{"compound": "alpha-quartz silica", "system": "silicon-site hafnium next to a vacancy on the silicon sublattice, ground-state configuration in each charge state", "method": "DFT (r2SCAN)", "remark": "depends on the cell's size; not checked against measurements", "lowest principal value of the elastic dipole (positive if it expands the crystal) (charge 0) [eV]": -6.7, "middle principal value of the elastic dipole (positive if it expands the crystal) (charge 0) [eV]": 3.5, "highest principal value of the elastic dipole (positive if it expands the crystal) (charge 0) [eV]": 4.5}
{"compound": "m-hafnia", "system": "hafnium-site barium next to hafnium-site tin, ground-state configuration in each charge state", "method": "hybrid DFT (HSE06)", "remark": "the supercell may bias an open shell's anisotropy; not checked against measurements", "lowest principal value of the elastic dipole (positive if it expands the crystal) (charge -1, Fermi level at the valence band top) [eV]": 19.1, "middle principal value of the elastic dipole (positive if it expands the crystal) (charge -1, Fermi level at the valence band top) [eV]": 24.5, "highest principal value of the elastic dipole (positive if it expands the crystal) (charge -1, Fermi level at the valence band top) [eV]": 37.3}
{"compound": "diamond-cubic germanium", "system": "antimony on a lattice site next to fluorine at an interstitial site, ground-state configuration in each charge state", "method": "DFT (r2SCAN)", "lowest principal value of the elastic dipole (positive if it expands the crystal) (charge 0) [eV]": 7.6, "middle principal value of the elastic dipole (positive if it expands the crystal) (charge 0) [eV]": 7.9, "highest principal value of the elastic dipole (positive if it expands the crystal) (charge 0) [eV]": 7.9}
{"compound": "wurtzite aluminum nitride", "space_group": "P6_3mc", "system": "aluminum-site hafnium next to aluminum-site zinc, ground-state configuration in each charge state", "method": "DFT (r2SCAN)", "remark": "not checked against measurements", "lowest principal value of the elastic dipole (positive if it expands the crystal) (charge -1, Fermi level at the valence band top) [eV]": 8.7, "middle principal value of the elastic dipole (positive if it expands the crystal) (charge -1, Fermi level at the valence band top) [eV]": 21.7, "highest principal value of the elastic dipole (positive if it expands the crystal) (charge -1, Fermi level at the valence band top) [eV]": 22.0}